Simulation summary

SiO<sub>2</sub>(101) (α-cristobalite, 4.9 single silanols/nm²), reaction O-Zr(C5H5)(NMe2)2* + H2 → O-ZrH(C5H5)(NMe2)* + HNMe2 (co-reactant's ligand exchange; following O-H* + ZrCp(NMe2)3 → O-Zr(C5H5)(NMe2)2* + HNMe2; the grafted Zr is bonded to one O of the surface), in-plane supercell area of 1.63 nm²
functional: r2SCAN+rVV10
remark: this method missed its lab check on barriers; includes a rearrangement after desorption
overall barrier E<sub>b</sub> (biggest climb from any state to a downstream state, up to and including desorption): 0.99 eV

fluorinated (10-10)-oriented wurtzite ZnO, fluorine areal density 11.9×10¹⁴ cm⁻², ligand transfer F* + Al(C2H5)3 → C2H5* + AlF(C2H5)2, which hands C2H5 to a top Zn atom (originally bonded to 4 F and 1 O), surface area of 1.34 nm² per cell
functional: HSE06-D3(BJ)//r2SCAN+rVV10
remark: r2SCAN+rVV10 missed its lab check on barriers; a higher saddle may lie on the way; a lower path may exist; a more strongly bound state lies off this path; its electronic state is in doubt; the surface is metastable, as it has a lower form
largest cumulative energy rise from any state to a later one on the reaction and desorption pathway: 1.71 eV

β-Ga<sub>2</sub>O<sub>3</sub>(010) slab with a fluorinated surface holding 11.6 F per nm², ligand transfer F* + PCl3 → Cl* + PFCl2, which hands Cl to a top Ga atom (originally bonded to 3 F and 2 O), surface area of 1.37 nm² per cell
functional: r2SCAN+rVV10
remark: this method missed its lab check on barriers; a more strongly bound state lies off this path; the surface is metastable, as it has a lower form
largest cumulative energy rise from any state to a later one on the reaction and desorption pathway: 0.63 eV

amorphous InGaZnO<sub>4</sub> with 6.9 OH/nm², reaction O-H* + O-Sn(NMe2)3* → (O)2Sn(NMe2)2* + HNMe2 (later ligand exchange; following O-H* + Sn(NMe2)4 → O-Sn(NMe2)3* + HNMe2; the grafted Sn is bonded to two O of the surface), A = 1.16 nm² per surface cell
functional: RPBE//r2SCAN+rVV10
remark: r2SCAN+rVV10 missed its lab check on barriers; one patch of a glass that a learned potential made; other bonds change too; the path ends above the lowest product, and the step's own rise may be far lower
max(E<sub>j</sub> − E<sub>i</sub>) over all states i and later states j of the reaction path, including the desorbed state: 1.06 eV